formula & space group & system & theory & remark & ⁷⁵As NQCC [MHz] & quadrupolar asymmetry parameter η$_{Q}$ \\
\hline
zinc-blende GaAs & F-43m & Te on As's site next to a vacancy of Ga, charge -1, spin 1/2, about Cs symmetry, nucleus: As with 3 Ga at 2.45 Å, with the most spin & HSE06 & sensitive to the k-mesh; rough, as it's sensitive to the k-mesh & 91.2 & 0.02 \\